Computed values

We ran WC on AlB2-type TaB2 (space group P6/mmm) (+3.6% [11-20] uniaxial strain) and found that its near-Fermi-level density of states (DOS, window half-width ≈ 0.2 eV) is 0.330 states/eV per atom, its mean Fermi velocity ⟨v_F⟩ is 8.636 10⁵ m/s, its strain energy per atom is 16.81 meV per atom and its uniaxial stress (tension positive) is 16.42 GPa.

We ran rev-vdW-DF2 on LaPtGe2Si (space group I4mm) and found that its near-Fermi-level density of states (DOS, window half-width ≈ 0.2 eV) is 0.280 states/eV per atom, its shear modulus (VRH average) is 43.01 GPa, its Hill Young's modulus E_H is 112.9 GPa, its elastic stiffness c11 is 149.8 GPa, its elastic stiffness c12 is 79.00 GPa and its elastic stiffness c13 is 73.95 GPa.

When TaVGe (space group Imma) is calculated with DFT (LDA), the near-Fermi-level density of states (DOS, window half-width ≈ 0.2 eV) is 0.750 states/eV per atom.

When Mn4N (space group Pm-3m) (-1.6% [111] uniaxial strain) is calculated with hybrid DFT (HSE06), the near-Fermi-level density of states (DOS, window half-width ≈ 0.2 eV) is 0.510 states/eV per atom, the spin polarization around the Fermi energy is -82.48 % and the highest spin magnetic moment among all atomic sites is 4.179 Bohr magnetons. Measurements on unstrained Mn4N (Pm-3m) find an ordered moment of 0.9 μB (for Mn, face-centre site).